{"formula": "Y–O bond cleavage by H₃PO₄ in the yttrium silicate cluster model Y(OH)₂(H₂O)-OSi(OH)₃ in aqueous solution", "case": "3 further explicit waters, etchant at 1 mol/L, an alternative to the lowest path found, a path on which the metal first binds the new group", "xc": "ωB97M-V/C-PCM//B3LYP-D4", "remark": "this method missed its lab check; the metal has fewer neighbors than in many solids, so may react far more easily than its film; the metal may hold too few waters; ωB97M-V's barriers on metals are below measured ones; forms with a further bridge, which can be much lower, were left out", "Gibbs energy of activation at 25 °C taken as the largest increase from the reactants or any preceding minimum [kJ/mol]": 94.2}
{"formula": "Si(100)-(2×1) surface made up of H–Si–Si–NH₂ dimers with all NH₂ groups on one side of the row", "case": "band of the bend of SiH bonded to three Si (6 modes per cell) at the reacting site before the step N-H* + HfCl4 → N-HfCl3* + HCl, 1.2 nm² cell", "xc": "rev-vdW-DF2", "remark": "not checked against measurements", "infrared band strength per cell for out-of-plane polarisation [km/mol]": 1.7}
{"formula": "the reaction cyclo[C(C(C)(CH2))CCHC(CH3)(O)CHCH]* → cyclo[C(C(C)(CH2))CCC(CH3)(O)CHCH]* + H* on Ru(10-11)", "xc": "optB88-vdW//rev-vdW-DF2", "remark": "the same calculation in rev-vdW-DF2 missed its lab check", "E_TS − E_IS, with the adsorbed reactant as initial state [eV]": 0.63}
{"formula": "YAl₃N₄", "sg": "Cm, monoclinic", "case": "Y-site Ni, an ordered alloy", "xc": "DD-RSH-CAM", "d_min(Ni–N), q = +4 [Å]": 1.81, "displacement of Ni from the lattice site in charge state +4 [Å]": 0.64, "d_min(Ni–N), q = +3 [Å]": 1.84, "displacement of Ni from the lattice site in charge state +3 [Å]": 0.65, "d_min(Ni–N), q = +1 [Å]": 1.90, "displacement of Ni from the lattice site in charge state +1 [Å]": 0.15}